DFT results

Sn2CuO3 in P4/nmm, sheet, 2 layers by LDA -> cleavage energy 0.51 J/m²
ScAlBr4Cl2 in P-1 by PW91 (remark: doubtful: it includes the strain energy of another functional's geometry) -> energy of mixing from ScAlCl6 and ScAlBr6 in the R-3 structure 7.566 meV/atom
CoNiSi4 in R-3m, Al substituting for Si (Al(Si)) (10-fold site), 1-in-16 replacement by GGA-PBEsol -> lattice constant a 3.783 Å, lattice constant c 18.55 Å, mean distance from the doped site to its 10 nearest neighbours 2.536 Å, change in volume per atom 0.921 %
In2Ga2As3Sb in Cm, (010) surface, film thickness 8.5 Å by GGA-PBEsol -> ionization potential 4.84 eV
In4Se3S in Pm, sheet, 2 layers by r2SCAN+D3(BJ) -> mean distance to the nearest neighbour 2.600 Å, height between the outermost atoms 13.78 Å, mean spacing of the layers 8.404 Å
Fe2SbAsS2 in Pc by GGA-PBE (remark: doubtful) -> hole mass (harmonic mean over directions) 1.035 m_e
Fe7Ni in Im-3m, Cu substituting for Ni (Cu(Ni)), 1-in-4 replacement by GGA-PBE -> lattice constant a 5.701 Å, mean distance from the doped site to its 8 nearest neighbours 2.477 Å, change in volume per atom -0.111 %
Co2GeSi in P2_1, (001) surface, film thickness 4.5 Å by GGA-PBEsol -> mean distance to the nearest neighbour 2.268 Å, distance between the film's outermost nuclei 3.673 Å, shortest distance between two atoms 2.201 Å
Co3Zn2O8 in P6_3mc, Cu substituting for Zn (Cu(Zn)) (4-fold site), 1-in-4 replacement by LDA+U -> net spin moment of the cell 4.999 μB, largest spin moment on one atom 0.768 μB
GeSi9 in Cm by HSE06@PBE -> calculated band gap 1.07 eV
Ru2GeSi in P21 by GGA-PBE -> bulk modulus 187 GPa
TiPdGe in P-62m, (10-10) surface, 9.6 Å film by GGA-PBE -> surface energy 1.69 J/m²
Ti2N2O in Cc, (010) surface, film thickness 10.2 Å by GGA-PBEsol -> ionization potential 6.36 eV
PtPdTe2S2 in Pm, Cl substituting for S (Cl(S)) (next to 2 Pd and 1 Pt), 1-in-8 replacement by optB88-vdW -> density of states within about 0.4 eV of the Fermi level 0.373 states/eV per atom
rhombohedral In2O3, (0001) surface, film thickness 4.9 Å by PBE0@PBE -> electron affinity 3.77 eV [expt.: In2O3 (Ia-3): electron affinity = 4.5 eV]
Cd3Se2Te in P3m1 by LDA (remark: doubtful: it includes the strain energy of another functional's geometry) -> formation energy -0.43 eV per atom